Computed values

ordered Hf₀.₅Zr₀.₅O₂ (space group Pc, no. 7), La–Sc defect pair (La_Zr–Sc_Hf), polar orthorhombic phase, Hf and Zr in alternate (001) planes, charge -1, spin 1/2, about C1 symmetry, nucleus: Zr with 7 O at 2.03 to 2.28 Å, 2.09 Å from the atom with the most spin by DFT-HSE06 (remark: this charge is never the stable one; the isotropic part is numerically unsure by about 3 MHz; the isotropic part lacks core polarization) => ⁹¹Zr principal hyperfine coupling constant of smallest magnitude 13.8 MHz, ⁹¹Zr hyperfine interaction tensor eigenvalue of second-largest magnitude 14.9 MHz, ⁹¹Zr principal hyperfine coupling constant of largest magnitude 15.9 MHz
baddeleyite (ZrO₂), Ru on the Zr site (Ru_Zr), charge -3, spin 1/2, about C1 symmetry, nucleus: Zr with 7 O at 1.98 to 2.30 Å, 3.65 Å from the atom with the most spin by DFT-HSE06 (remark: hardly checked against measurements for such a metal; this charge is never the stable one; the isotropic part is numerically unsure by about 3 MHz; the isotropic part lacks core polarization) => ⁹¹Zr principal hyperfine coupling constant of smallest magnitude 1.63 MHz, ⁹¹Zr hyperfine interaction tensor eigenvalue of second-largest magnitude 2.56 MHz, ⁹¹Zr principal hyperfine coupling constant of largest magnitude 3.30 MHz